rev-vdW-DF2 run on Rh₂Zn₁₁ in I4̄3m (remark: not checked against measurements) finished: ΔHf(298 K), harmonic approximation = -0.237 eV/atom
ωB97M-V//ωB97X-D3(BJ) run on the gas-phase dissociation MnOCl⁻ → MnO⁻ + Cl (remark: not checked against measurements) finished: dissociation energy (T = 0 K) = 4.99 eV